We ran HSE06-D3(BJ)//r2SCAN+rVV10 on the reaction S-H* + SiH3(NiPr2) → S-SiH3* + HNiPr2 (first ligand exchange) on Ge(100)-(2×1), with one SH and one H on each dimer, and every SH on the same side of the row (1.28 nm² cell) (remark: r2SCAN+rVV10 missed its lab check on barriers) and found that its barrier height referenced to the adsorbed state is 0.38 eV, its ΔE_TS with reactants at infinite separation as reference is -0.28 eV, its barrier for the back reaction of the adsorbed products is 0.86 eV and its overall barrier height, largest energy difference between any state and a later, higher one, counting desorption is 0.50 eV.